First-principles data

We ran DFT-HSE06 on Ta on Al's site in alpha-Al2O3 (R-3c) (charge -3, spin 1/2, about C1 symmetry, nucleus: Al with 4 O at 1.80 to 2.12 Å, 2.67 Å from the atom with the most spin) (remark: this charge is never the stable one; the isotropic part lacks core polarization) and found that its principal ²⁷Al hyperfine value (smallest in size) is 8.93 MHz, its principal ²⁷Al hyperfine value (middle in size) is 15.5 MHz and its principal ²⁷Al hyperfine value (largest in size) is 34.2 MHz.

When the carbon–oxygen complex (C_N–O_N) in wurtzite AlN (P63mc) (charge -1, spin 1/2, about Cs symmetry, nucleus: Al with 4 N at 1.86 to 1.91 Å, 3.11 Å from the atom with the most spin, mean of 2 alike) is calculated with DFT-HSE06 (remark: this charge is never the stable one; the isotropic part lacks core polarization), the principal ²⁷Al hyperfine value (smallest in size) is 26.0 MHz, the principal ²⁷Al hyperfine value (middle in size) is 26.2 MHz and the principal ²⁷Al hyperfine value (largest in size) is 30.9 MHz.